DFT results

hybrid DFT (HSE06) gives the silver interstitial (Ag_i) in monoclinic hafnia (space group P2_1/c) (spin magnetic moments of 1 and 0 μB in charge states 0 and -1, respectively) (remark: one charge is never the lowest (negative U); one vibration describes it poorly; the host also self-traps holes; such barriers missed their lab check, and real ones can be far lower) a Marcus capture barrier (hole capture at charge -1) of 2.28 eV.
DFT (r2SCAN) predicts that a tin–sulfur defect pair (Sn_Si–S_Si) in silicon (spin magnetic moments of 0 and 1 μB in charge states +2 and +1, respectively) (remark: other motions may carry the capture; such barriers missed their lab check, and real ones can be far lower) has a Marcus capture barrier (electron capture at charge +2) of 1.62 eV.